Computed values

G0W0 with spin-orbit coupling run on Sn2In5Sc3Zn2O18 (P3) finished: calculated E_gap = 4.13 eV
r²SCAN+rVV10 run on Sn7HfMg8Ag8K8O32(100) surface (P1) (remark: may be polar) finished: surface formation energy = 0.95 J/m^2
DFT-r2SCAN run on Ba7InV16O64Se8 (Pmn21) finished: calculated density = 4.35 g/cm3, cohesion energy = 5.33 eV per atom, electronic density of states at the Fermi level N(EF) = 0.071 per eV per atom
r²SCAN+rVV10 run on Cd3LaPSe3 (R3m) finished: calculated direct gap Eg^dir = 1.42 eV